First-principles data

ordered Hf<sub>0.25</sub>Ti<sub>0.75</sub>Si<sub>2</sub> (Amm2) (strained +6.75% in shear between [100] and [010]) was studied in optB88-vdW, where its computed E<sub>g</sub> equals 0.00 eV.

NiAs-type chromium(II) telluride (P6<sub>3</sub>/mmc) (+2.4% biaxial strain parallel to (11-20), zero out-of-plane strain) was studied in BLYP, where its computed E<sub>g</sub> equals 0.00 eV. In experiments on unstrained CrTe (B8_1 (NiAs type), P63/mmc), the band gap is 0 eV (metallic, no gap).

ordered In<sub>0.75</sub>Ga<sub>0.25</sub>P<sub>0.25</sub>Sb<sub>0.75</sub> (Pmm2) was studied in r2SCAN+D3(BJ)-ATM (remark: doubtful: so small a gap may close between the k-points), where its computed E<sub>g</sub> equals 0.07 eV.

Within HSE06@PBE, corundum-type gallium sesquioxide (pressurized to 3 GPa) is found to have a computed E<sub>g</sub> of 4.61 eV. Experimentally, Ga2O3 (α, corundum, R-3c) at ambient pressure has a band gap of 5.1 eV.